Formula & System & Method & Remark & log10(k/s⁻¹) from the adsorbed state at 250 °C \\
\hline
a-HfO2 with an OH site density of 6.7 sites/nm² & reaction [C4H7O2]* + Hf(NMe2)4 → NMe2* + [C4H7O2]Hf(NMe2)3* (Hf(NMe2)4 = tetrakis(dimethylamido)hafnium) at a full inhibitor layer of butanoic acid (bound by nPrCOOH + OH* → C4H7O2* + H2O; 5.0 per nm²), less one molecule per cell,, surface cell area 1.19 nm², p = 10 Pa & transition-state theory on ωB97M-V//r2SCAN+rVV10 & not checked against measurements; a higher saddle may lie on the way; from a constrained structure, not a true saddle; one patch of a glass that a learned potential made; with estimated vibrations & -19.7 \\